Calculations on the etch step (*C)2(*CF)CF + H(g) → (*C)2CHF + *CF• (H• breaking the C-C dimer bond) on diamond(100)(2×1) with each dimer atom capped by one F (1.01 nm² supercell) with r2SCAN+rVV10 yield a Bader charge on the reacting H atom in the transition state of 0.19 e. Calculations on the reaction O-H* + Ta(NMe2)5 → O-Ta(NMe2)4* + HNMe2 (first ligand exchange) on hydroxylated m-ZrO₂ ((-111)) with surface densities of 2.3 terminal OH, 2.3 bridging OH and 2.3 H₂O per nm² (1.33 nm² supercell) with r2SCAN+rVV10 yield a Bader charge on the reacting H atom in the transition state of 0.60 e, a Bader charge on the reacting Ta atom in the transition state of 2.74 e and a Bader charge on the reacting N atom in the transition state of -1.22 e.